Simulation summary

PBE0-D3(BJ)//ωB97X-D3(BJ) predicts that the dissociation of an isolated SiFBr2I molecule into SiFBrI and Br⁻ upon capture of a free electron (remark: not checked against measurements) has a thermochemical threshold energy at 0 K of 0.52 eV.
PBE0-D3(BJ)//ωB97X-D3(BJ) gives the gas-phase ion-pair formation e⁻ + Mg(SMe)2 → Mg(SMe)⁺ + SMe⁻ + e⁻ (remark: not checked against measurements) a thermochemical threshold energy at 0 K of 8.47 eV.
B2GP-PLYP-D3(BJ)//ωB97X-D3(BJ) gives P⁻ production from gas-phase PI by electron attachment with I atom loss (remark: not checked against measurements) a thermochemical threshold energy at 0 K of 1.46 eV.
B2GP-PLYP-D3(BJ)//ωB97X-D3(BJ) predicts that the gas-phase dissociative electron attachment e⁻ + GeH2(SiH3) → GeH(SiH3) + H⁻ (remark: not checked against measurements) has a thermochemical threshold energy at 0 K of 2.02 eV.
r²SCAN-D4//ωB97X-D3(BJ) predicts that the gas-phase dissociative electron attachment e⁻ + Ge(OH)(acac) → Ge(OH) + acac⁻ (acac: acetylacetonato) (remark: not checked against measurements) has a thermochemical threshold energy at 0 K of 1.34 eV.
PBE0-D3(BJ)//ωB97X-D3(BJ) gives the gas-phase dissociative electron attachment e⁻ + NiClBr → NiCl⁻ + Br (remark: not checked against measurements; a ground state's spin is unsure) a thermochemical threshold energy at 0 K of 1.93 eV.
PBE0-D3(BJ)//ωB97X-D3(BJ) gives the gas-phase dissociative ionization e⁻ + MeNHNH2 → CH3NHNH + H⁺ + 2 e⁻ (parent molecule: methylhydrazine) a thermochemical threshold energy at 0 K of 16.88 eV.
r²SCAN-D4//ωB97X-D3(BJ) predicts that dissociative electron ionisation of an isolated MoO2ClI molecule giving neutral MoO2Cl, I⁺ and 2 outgoing electrons (remark: not checked against measurements; includes a large, rough spin-orbit shift) has a thermochemical threshold energy at 0 K of 13.41 eV.
r²SCAN-D4//ωB97X-D3(BJ) predicts that the gas-phase dissociative ionization e⁻ + Si(OMe)2(OiPr) → Si(OMe)2 + OiPr⁺ (rearranged) + 2 e⁻ (remark: not checked against measurements) has a thermochemical threshold energy at 0 K of 8.66 eV.
PBE0-D3(BJ)//ωB97X-D3(BJ) predicts that H atom elimination from GeH2 upon gas-phase electron capture to leave the GeH⁻ anion (remark: not checked against measurements) has a thermochemical threshold energy at 0 K of 1.59 eV.
r²SCAN-D4//ωB97X-D3(BJ) gives the gas-phase dissociative ionization e⁻ + MoF4Cl → MoF3Cl⁺ + F + 2 e⁻ (remark: not checked against measurements) a thermochemical threshold energy at 0 K of 13.22 eV.
PBE0-D3(BJ)//ωB97X-D3(BJ) gives the gas-phase dissociative electron attachment e⁻ + HfCl(OMe)3 → HfCl(OMe)2 + OCH3⁻ (remark: not checked against measurements) a thermochemical threshold energy at 0 K of 3.58 eV.
ωB97M-V//ωB97X-D3(BJ) gives the gas-phase dissociative ionization e⁻ + Rh(C2H4)(CO) → Rh(C2H4)⁺ + CO + 2 e⁻ (remark: not checked against measurements) a thermochemical threshold energy at 0 K of 8.56 eV.
ωB97M-V//ωB97X-D3(BJ) predicts that the gas-phase ion-pair formation e⁻ + ScH2(NH2) → ScH2⁺ + NH2⁻ + e⁻ (remark: not checked against measurements; a ground state's spin is unsure) has a thermochemical threshold energy at 0 K of 10.37 eV.
B2GP-PLYP-D3(BJ)//ωB97X-D3(BJ) predicts that the gas-phase dissociative electron attachment e⁻ + YCl3(OMe2) → YCl2(OMe2)⁻ (as loosely held pieces) + Cl (remark: not checked against measurements) has a thermochemical threshold energy at 0 K of 5.09 eV.
CCSD(T)//ωB97X-D3(BJ) gives the Cl⁻ + Zr(NH2)⁺ ion-pair channel of gas-phase ZrCl(NH2) under electron impact (remark: not checked against measurements; a ground state's spin is unsure) a thermochemical threshold energy at 0 K of 7.74 eV.
CCSD(T)//ωB97X-D3(BJ) predicts that the gas-phase dissociative ionization e⁻ + Hf(NH2)2(NMe2) → Hf(NH2)(NMe2) + NH2⁺ + 2 e⁻ (remark: not checked against measurements) has a thermochemical threshold energy at 0 K of 15.29 eV.
B2GP-PLYP-D3(BJ)//ωB97X-D3(BJ) predicts that the F⁻ + C2F4⁺ ion-pair channel of gas-phase C2F5 under electron impact (parent molecule: pentafluoroethyl radical) (remark: not checked against measurements) has a thermochemical threshold energy at 0 K of 9.62 eV.
ωB97M-V//ωB97X-D3(BJ) gives the gas-phase dissociative electron attachment e⁻ + MoCl4(OiPr) → MoCl4⁻ + OiPr (remark: not checked against measurements) a thermochemical threshold energy at 0 K of -0.60 eV.
B2GP-PLYP-D3(BJ)//ωB97X-D3(BJ) predicts that the gas-phase dissociative electron attachment e⁻ + InMe(OMe)2 → In(OMe)2 + CH3⁻ (remark: not checked against measurements) has a thermochemical threshold energy at 0 K of 2.58 eV.
r²SCAN-D4//ωB97X-D3(BJ) gives the dissociation of an isolated CH3CF2CH3 molecule into CH3CFCH3 and F⁻ upon capture of a free electron (parent molecule: 2,2-difluoropropane) (remark: not checked against measurements) a thermochemical threshold energy at 0 K of 1.74 eV.
PBE0-D3(BJ)//ωB97X-D3(BJ) gives the gas-phase dissociative electron attachment e⁻ + AuF → Au⁻ + F (remark: not checked against measurements) a thermochemical threshold energy at 0 K of 0.84 eV.
CCSD(T)//ωB97X-D3(BJ) gives the gas-phase dissociative electron attachment e⁻ + Al(OEt) → Al⁻ + OEt (remark: not checked against measurements; a structure keeps a stray imaginary mode) a thermochemical threshold energy at 0 K of 4.64 eV.
r²SCAN-D4//ωB97X-D3(BJ) predicts that the gas-phase dissociative electron attachment e⁻ + Co(CO)2(NO)(CNMe) → Co(CO)2(NO)⁻ + CNMe (CNMe: methyl isocyanide) (remark: not checked against measurements) has a thermochemical threshold energy at 0 K of -0.05 eV.